HSE06 hybrid DFT gives N on O's site next to a vacancy of Al in theta-Al2O3 (space group C2/m) (charge -3, spin 1/2, on the Al site with 4 O at a mean 1.77 Å and the O site with 3 Al at a mean 1.83 Å, about Cs symmetry, nucleus: O with 4 Al at 1.80 to 2.03 Å, 2.46 Å from the atom with the most spin, mean of 2 alike) a smallest-magnitude principal value of the ¹⁷O hyperfine tensor of -11.8 MHz, a ¹⁷O A-tensor eigenvalue of intermediate magnitude of -11.9 MHz, a ¹⁷O A-tensor eigenvalue of largest magnitude of -27.5 MHz and a core-polarization contribution to the ¹⁷O isotropic hyperfine coupling constant of 3.58 MHz.
HSE06 hybrid DFT predicts that N on O's site next to Nb on Hf's site in monoclinic HfO2 (space group P21/c) (charge -1, spin 1/2, on the O site with 4 Hf at a mean 2.20 Å, about C1 symmetry, nucleus: O with 2 Hf at 2.01 to 2.14 Å and 1 Nb at 2.05 Å, 2.05 Å from the atom with the most spin) has a smallest-magnitude principal value of the ¹⁷O hyperfine tensor of -5.57 MHz, a ¹⁷O A-tensor eigenvalue of intermediate magnitude of 6.22 MHz, a ¹⁷O A-tensor eigenvalue of largest magnitude of 7.87 MHz and a core-polarization contribution to the ¹⁷O isotropic hyperfine coupling constant of 1.62 MHz.
HSE06 hybrid DFT gives the (In(Ga) + V(O)) complex in monoclinic Ga2O3 (charge +1, spin 1/2, on the Ga site with 4 O at a mean 1.84 Å and the O site with 3 Ga at a mean 1.91 Å, about Cs symmetry, nucleus: O with 4 Ga at 1.92 to 2.08 Å, 3.99 Å from the atom with the most spin) (remark: this charge is never the stable one) a smallest-magnitude principal value of the ¹⁷O hyperfine tensor of -18.5 MHz, a ¹⁷O A-tensor eigenvalue of intermediate magnitude of -18.9 MHz, a ¹⁷O A-tensor eigenvalue of largest magnitude of -28.3 MHz and a core-polarization contribution to the ¹⁷O isotropic hyperfine coupling constant of 2.02 MHz.
HSE06 hybrid DFT predicts that W on Hf's site next to Y on Hf's site in HfZrO4 (space group Pc) (polar orthorhombic phase, Hf and Zr in alternate (001) planes, charge 0, spin 1/2, about C1 symmetry, nucleus: O with 1 W at 2.07 Å, 2 Zr at 2.17 to 2.33 Å and 1 Hf at 2.29 Å, 2.07 Å from the atom with the most spin) has a smallest-magnitude principal value of the ¹⁷O hyperfine tensor of 4.96 MHz, a ¹⁷O A-tensor eigenvalue of intermediate magnitude of 6.41 MHz, a ¹⁷O A-tensor eigenvalue of largest magnitude of -9.16 MHz and a core-polarization contribution to the ¹⁷O isotropic hyperfine coupling constant of 2.22 MHz.
HSE06 hybrid DFT gives a Pb(Si) center in α-quartz SiO2 (space group P3_221, trigonal) (charge -1, spin 1/2, about C1 symmetry, nucleus: O with 1 Si at 1.58 Å and 1 Pb at 2.10 Å, 2.1 Å from the atom with the most spin) a smallest-magnitude principal value of the ¹⁷O hyperfine tensor of -54.6 MHz, a ¹⁷O A-tensor eigenvalue of intermediate magnitude of -54.7 MHz, a ¹⁷O A-tensor eigenvalue of largest magnitude of -108 MHz and a core-polarization contribution to the ¹⁷O isotropic hyperfine coupling constant of 13.7 MHz.
HSE06 hybrid DFT predicts that Li on Mg's site next to a vacancy of Mg in MgO (space group Fm-3m) (charge 0, spin 1/2, about C2v symmetry, nucleus: O with 1 O at 1.33 Å, 1 Li at 2.07 Å and 2 Mg at 2.32 Å, with the most spin, mean of 2 alike) has a smallest-magnitude principal value of the ¹⁷O hyperfine tensor of 35.9 MHz, a ¹⁷O A-tensor eigenvalue of intermediate magnitude of 38.7 MHz, a ¹⁷O A-tensor eigenvalue of largest magnitude of -213 MHz and a core-polarization contribution to the ¹⁷O isotropic hyperfine coupling constant of 68.4 MHz.
HSE06 hybrid DFT gives the (Ga(Zr) + Si(Zr)) complex in monoclinic ZrO2 (space group P2_1/c, monoclinic) (charge 0, spin 1/2, about C1 symmetry, nucleus: O with 1 Si at 1.66 Å and 2 Zr at 2.22 to 2.80 Å, 2.13 Å from the atom with the most spin) (remark: a lower, rearranged state exists) a smallest-magnitude principal value of the ¹⁷O hyperfine tensor of -9.44 MHz, a ¹⁷O A-tensor eigenvalue of intermediate magnitude of -10.9 MHz, a ¹⁷O A-tensor eigenvalue of largest magnitude of -199 MHz and a core-polarization contribution to the ¹⁷O isotropic hyperfine coupling constant of 53.4 MHz.
HSE06 hybrid DFT gives As on Ge's site next to interstitial H in rutile GeO2 (space group P42/mnm) (charge +1, spin 1/2, about C1 symmetry, nucleus: O with 2 Ge at 1.87 to 1.90 Å and 1 As at 1.97 Å, 1.97 Å from the atom with the most spin) (remark: this charge is never the stable one) a smallest-magnitude principal value of the ¹⁷O hyperfine tensor of -96.2 MHz, a ¹⁷O A-tensor eigenvalue of intermediate magnitude of -97.1 MHz, a ¹⁷O A-tensor eigenvalue of largest magnitude of -137 MHz and a core-polarization contribution to the ¹⁷O isotropic hyperfine coupling constant of 9.21 MHz.
HSE06 hybrid DFT gives the (N(O) + V(O)) complex in cubic Y2O3 (space group Ia-3, cubic) (charge +2, spin 1/2, about C1 symmetry, nucleus: O with 4 Y at 2.24 to 2.34 Å, 3.23 Å from the atom with the most spin) a smallest-magnitude principal value of the ¹⁷O hyperfine tensor of 0.00 MHz, a ¹⁷O A-tensor eigenvalue of intermediate magnitude of -0.07 MHz, a ¹⁷O A-tensor eigenvalue of largest magnitude of -5.00 MHz and a core-polarization contribution to the ¹⁷O isotropic hyperfine coupling constant of 1.22 MHz.
HSE06 hybrid DFT gives Hf on La's site next to Sr on La's site in hexagonal La2O3 (space group P-3m1) (charge +1, spin 1/2, about C1 symmetry, nucleus: O with 1 O at 2.42 Å and 5 La at 2.66 to 2.81 Å, with the most spin) (remark: a lower, rearranged state exists) a smallest-magnitude principal value of the ¹⁷O hyperfine tensor of 52.5 MHz, a ¹⁷O A-tensor eigenvalue of intermediate magnitude of 53.5 MHz, a ¹⁷O A-tensor eigenvalue of largest magnitude of -280 MHz and a core-polarization contribution to the ¹⁷O isotropic hyperfine coupling constant of 96.9 MHz.
HSE06 hybrid DFT predicts that a Co(Ti) center in anatase (TiO2) (charge -1, spin 2, about Cs symmetry, nucleus: O with 2 Ti at 1.87 to 1.88 Å and 1 Co at 2.09 Å, 2.09 Å from the atom with the most spin) has a smallest-magnitude principal value of the ¹⁷O hyperfine tensor of -7.25 MHz, a ¹⁷O A-tensor eigenvalue of intermediate magnitude of -7.99 MHz, a ¹⁷O A-tensor eigenvalue of largest magnitude of -19.7 MHz and a core-polarization contribution to the ¹⁷O isotropic hyperfine coupling constant of 3.20 MHz.